First-principles data

- gas-phase dissociation Sn(SMe)4⁻ → Sn(SMe)3⁻ + SMe: ωB97M-V//ωB97X-D3(BJ) (remark: not checked against measurements) dissociation energy D_0 1.02 eV
- gaseous SiH2, name: silylene: ωB97M-V//ωB97X-D3(BJ) (remark: not checked against measurements) EA_v 0.94 eV, vertical detachment energy (VDE) of the anion 0.96 eV
- aqueous cleavage of the Si-O bond of Si(CH3)2-O in the ring Si(CH3)2O(SiH2O)2 (a cluster model of a low-k organosilicate) by HF, 3 further explicit waters, etchant at 1 mol/L, associative path: r²SCAN-D4/SMD//B3LYP-D4 (remark: this method missed its lab check; the change with temperature is unreliable) log10 of the reaction rate per bond in 1/s from the Eyring equation at 80 °C with 1 M etchant -1.1
- isolated slab of 5 cation layers cleaved from bulk rutile TiO2 (P42/mnm) along the (001) plane, bare: one-shot HSE06 on r²SCAN+rVV10 orbitals and geometries (remark: not checked against measurements; these methods wrongly put other TiO2 phases below rutile) relative energy E_rel (bulk P42/mnm rutile = 0) 912.6 meV per cation
- Si(CH3)2(OC(CF3)(CHC(CF3)(O)))* dissociation to CH3* + Si(CH3)(OC(CF3)(CHC(CF3)(O)))* on the (111) facet of iridium: rev-vdW-DF2 (remark: not checked against measurements) energy change of the surface reaction, each species adsorbed on its own -0.43 eV
- hydroxylated α-Al2O3(0001) surface with 15.3 bridging OH groups per nm², Si atom (in C4H12NSi; bonded to 2 H and N, and to O of the surface) of the adsorbed product of the step O-H* + SiH2(NHtBu)2 → O-SiH2(NHtBu)* + tBuNH2, coverage 0.73 per nm²: r²SCAN ΔSCF on r²SCAN+rVV10 geometries (remark: not checked against measurements; the product may have lower forms) core-level Si 2p3/2 binding-energy shift (relative to Si bonded to 2 H and 2 N in gaseous SiH2(NHtBu)2) -0.70 eV, initial-state part of the Si 2p3/2 shift (relative to Si bonded to 2 H and 2 N in gaseous SiH2(NHtBu)2) 0.07 eV, final-state (screening) part of the Si 2p3/2 shift (relative to Si bonded to 2 H and 2 N in gaseous SiH2(NHtBu)2) -0.77 eV
- Si(100)-(2×1), with one H on each dimer atom, after adsorbing 0.8 HF per nm², 1.18 nm² cell: r²SCAN+rVV10 (remark: a rebuilt layer, which a real surface needn't reach; this method missed its lab check on level shifts) valence-band maximum (VBM) of the upper half-slab on the absolute vacuum scale -5.38 eV, LUMO level of the upper half of the slab relative to vacuum -3.92 eV
- free pair of neutral nitrogen and chlorine atoms, lowest electronic state found, relative to the separate atoms: scalar-relativistic MP2 (remark: not checked against measurements) interaction energy at a separation of 0.8 Å 68.46 eV, interaction energy at a separation of 0.9 Å 36.64 eV, interaction energy at a separation of 1 Å 18.43 eV, interaction energy at a separation of 1.1 Å 8.194 eV, interaction energy at a separation of 1.2 Å 2.584 eV, interaction energy at a separation of 1.3 Å -0.377 eV
- β-Si3N4(0001) slab capped with 6.0 NH2/nm² and 6.0 NH/nm², etch step (*N)2SiF2 + HCOOH(g) → (*N)SiF2(OCHO) + *NH (HCOOH breaking the Si-N back bond; once the site has reacted with 1 HF; the site also has a dative bond to *NH2), 1.50 nm² cell: rev-vdW-DF2//r²SCAN+rVV10 (remark: r2SCAN+rVV10 missed its lab check on barriers; other bonds change too) reverse barrier 3.10 eV
- amorphous GaZnO_x (Ga/Zn = 1/5), O atom (bonded to 1 Ga and 3 Zn at 1.87 to 2.06 Å) (the lower in coupling of 2 such), defect-free, quenched sample 1: LAK on r²SCAN geometries (remark: such values missed their lab check; a learned potential made the glass) ¹⁷O quadrupolar coupling constant C_Q -1.93 MHz
- O vacancy with one H inside, in amorphous GaZnO (cation ratio Ga:Zn = 1:2), charge -1, with H bonded to Zn at 1.74 Å, Zn at 1.81 Å, and 2.68 Å from the nearest O: r2SCAN (remark: a learned potential made the glass; this method's wavenumbers just missed their lab check) maximum harmonic vibrational wavenumber of H 1150 cm⁻¹, H Bader charge -0.47 e
- bare Mo(110) surface, reaction Hf(NMe2)4 → C8H23HfN4* + H* (by C-H scission; Hf(NMe2)4 = tetrakis(dimethylamido)hafnium) at a full inhibitor layer of butanethiol (bound by BuSH → C4H9S* + ½ H2; 5.9 per nm²), less one molecule per cell,, 1.54 nm² cell: rev-vdW-DF2//r²SCAN+rVV10 (remark: not checked against measurements; a product has no bond to the surface, and might desorb) reaction energy from the separated reactants to the adsorbed products 0.41 eV
- ZrO2 in the antipolar Pbca structure, dual-substituted on the cation sublattice with 12.5% Al and 12.5% Ta, stress-free, one quasi-random Zr24Al4Ta4O64 cell: LDA (remark: not checked against measurements) shortest pseudocubic lattice parameter 4.918 Å, intermediate pseudo-cubic cell parameter 4.980 Å, longest pseudocubic lattice parameter 5.146 Å
- Lu- and Nb-codoped o-HfO2 (Pca2₁), Lu at 6.25% and Nb at 6.25% of the cation sublattice, stress-free, one quasi-random Hf28Lu2Nb2O64 cell, single domain, axis 1 the long one and 3 along the polarization as counted from fluorite: LDA (remark: not checked against measurements) C44 93 GPa, C55 99 GPa, C66 140 GPa
- gaseous TiCl(NH2), name: amidochlorotitanium: binary-encounter-Bethe (BEB) theory on Hartree-Fock orbitals with an ωB97M-V threshold (remark: not checked against measurements; Hartree-Fock's electronic state may differ from DFT's) Maxwellian-averaged ionization rate coefficient at an electron temperature of 2 eV 4.2e-16 m³/s, Maxwellian-averaged ionization rate coefficient at an electron temperature of 3 eV 2.8e-15 m³/s, Maxwellian-averaged ionization rate coefficient at an electron temperature of 5 eV 1.6e-14 m³/s, Maxwellian-averaged ionization rate coefficient at an electron temperature of 10 eV 7.4e-14 m³/s
- the gas-phase reaction Ge(NEt2)4 + NH3 → Ge(NH2)(NEt2)3 + HNEt2: PBE0-D3(BJ) (remark: not checked against measurements; the barrier from the reactants' complex may be much higher) one-step activation enthalpy at 298 K relative to the separated reactants 134.6 kJ mol⁻¹, entropy of the transition state relative to the separated reactants at 298 K and 1 bar, single step -174 J/(mol K)
- AlN(10-10) with one NH2 on each surface Al atom and one H on each surface N atom, surface N atom (bonded to 2 H and Al, and to Al of the adsorbate; donating an H bond to N; level with the adsorbate-free surface's top heavy atom) beside the adsorbed product of the step N-H* + N-AlMe2* → (N)2AlMe* + CH4 (earlier: AlMe3 monomer binds at N-H and loses Me as CH4), coverage 1.08 per nm²: HSE06 ΔSCF on r²SCAN+rVV10 geometries (remark: its lab check passed, but had no case like this; the product may have lower forms) N 1s binding energy (referenced to the vacuum level of the adsorbate-free surface, calibrated to one measured line) 402.96 eV, N 1s chemical shift referenced to the substrate's own N 1s line 2.03 eV
- Br atom transfer from adsorbed MoOBr3 to the Si-terminated (112) surface of tetragonal MoSi2, leaving MoOBr2*: rev-vdW-DF2 breaking Mo-Br bond distance at the TS 2.89 Å, absolute value of the transition-state imaginary frequency, frozen slab 32 cm⁻¹, net adsorbate charge at the transition state from Bader analysis -2.04 e, change in forward activation energy on including zero-point energy 0.01 eV
- Au adatom on a free-standing graphene monolayer with one missing C atom: RPBE on r²SCAN+rVV10 geometries (remark: the same calculation in r2SCAN+rVV10 missed its lab check) binding strength at the deepest site, measured from the isolated atom (positive if bound) 1.68 eV, transition-state energy for penetration relative to the free atom 1.04 eV, lowest-energy-site energy with respect to an adatom on the pristine monolayer -1.89 eV, relative energy of the pass-through transition state (zero: adatom on pristine sheet) 0.83 eV
- gas-phase reaction Hf(OMe)3(OEt) → HfH(OMe)3 + MeCHO: transition-state theory on r²SCAN-D4//ωB97M-V (remark: not checked against measurements; the saddle lies below the separated products) log10 k_uni (s⁻¹) in the high-pressure limit at 200 °C -8.7, log10 k_uni (s⁻¹) in the high-pressure limit at 300 °C -4.8, log10 k_uni (s⁻¹) in the high-pressure limit at 400 °C -2.0
- amorphous In-Ga-Zn oxide (In:Ga:Zn = 10:1:1), In atom (bonded to 5 O; 3.72 Å from the defect) at an O vacancy (charge +2; the missing O was bonded to 4 In; nearest metals In at 2.2 Å, In at 2.5 Å, In at 2.6 Å, In at 2.6 Å and In at 3.7 Å): LAK on r²SCAN geometries (remark: such values missed their lab check, which had only other elements; a learned potential made the glass) ¹¹⁵In C_Q 219 MHz
- unpassivated surface of amorphous InGaZnO4, etch step *ZnF + HF(g) → *ZnF-F + H (on 1 O) (HF splitting its H-F bond; once the site has reacted with 1 HF), at a site with one Zn that starts bonded to F at 1.96, O at 1.96, O at 1.98 and O at 2.04 Å, 1.16 nm² cell: r²SCAN+rVV10 (remark: one patch of a glass that a learned potential made; the reference surface relaxed to a lower form) ΔE_ZPE of adsorption into the pre-reaction state 0.05 eV, zero-point energy correction to the reaction energy relative to the separated reactants 0.06 eV
- α-quartz SiO2 in P3221, interstitial Fe, charge +2, spin 2, about C1 symmetry, nucleus: Si with 4 O at 1.60 to 1.68 Å, 3.6 Å from the atom with the most spin: PBEsol on HSE06 geometries (remark: the isotropic part lacks core polarization) ²⁹Si isotropic hyperfine coupling constant -1.68 MHz, silicon-29 dipolar hyperfine coupling constant (A∥ − A_iso)/2 -0.38 MHz
- hydrogenated amorphous silicon nitride (SiN:H) with 20% H (modelled as Si44N62H26), one Kr atom, at one cell's bottleneck, in a ring of 8 Si and 8 N atoms, centred 1.32 Å from the nearest atom of the undisturbed glass, closest contact Kr to H 2.33 Å, at the transition state: r²SCAN+rVV10 (remark: the glass is a bond-switching model) net Bader charge of the krypton atom -0.02 e, maximum displacement d_max of any glass atom 1.16 Å, strain energy E_strain of the host glass 1.28 eV